Simulation summary

With DFT (r2SCAN), we obtain for La2CoIr4P3 (P-4m2) a size of the spin moment per cobalt atom with spin-orbit interaction included of 2.04 μ_B and a total spin magnetic moment with spin-orbit coupling of 2.46 μB per formula unit. With r²SCAN+U, we obtain for monoclinic FrMnF4·2H2O (C2/c, monoclinic) a size of the spin moment per manganese atom with spin-orbit interaction included of 3.29 μ_B and a total spin magnetic moment with spin-orbit coupling of 4.00 μB per formula unit.